Task: estimate the vdW-DF-cx result for the (11-20) surface of Mg3P2 (P-3m1) (6.2 Å film).
Answer: E_vac − E_VBM 4.5 eV

Q: What does PBE+D3(BJ) give for a nanosheet of monoclinic Bi1 Sb3 Se4 Te2 (Pm, #6) (1 layer)?
A: The E_vac − E_VBM is 5.5 eV.

Task: estimate the GGA-PBEsol result for the orthorhombic ordered Ge0.5Si0.5O2(100) surface (Pmn21, #31) (4.2 Å film).
Answer: E_vac − E_VBM 7.3 eV

Q: What does r²SCAN give for the tetragonal ordered Sn0.5Ge0.5O2(100) surface (I-4m2, #119) (5.8 Å film)?
A: The E_vac − E_VBM is 6.6 eV.

Q: What does HSE06@PBE give for a (110) thin film of indium(III) arsenide (about 9 Å thick, with N for the outermost As)?
A: The E_vac − E_VBM is 5.2 eV.

Q: What does GGA-PBEsol give for the zinc-blende gallium(III) nitride(110) surface (6.4 Å film)?
A: The E_vac − E_VBM is 5.9 eV.
Measurements on GaN (P63mc) find an ionisation energy of 7.5 eV (p-type; sum of electron affinity and band gap).

Q: What does r²SCAN give for the trigonal scandia(0001) surface (P-3m1, #164) (11.1 Å film)?
A: The E_vac − E_VBM is 7.3 eV.

Task: estimate the GGA-PBEsol result for a (001) film of MgO (about 8 Å thick, with Zn for the outermost Mg).
Answer: E_vac − E_VBM 5.0 eV